1. cubic gallium phosphide, zinc dopant on a gallium site complexed with a hydrogen interstitial, charge -1, spin 1/2, about Cs symmetry, nucleus: P with 4 Ga at 2.36 to 2.38 Å, 2.38 Å from the atom with the most spin: DD-PBE0 on HSE06 geometries (remark: this charge is never the stable one; the isotropic part lacks core polarization) ³¹P Fermi contact hyperfine constant 120 MHz, ³¹P anisotropic hyperfine coupling constant b (A∥ = a + 2b) 14.1 MHz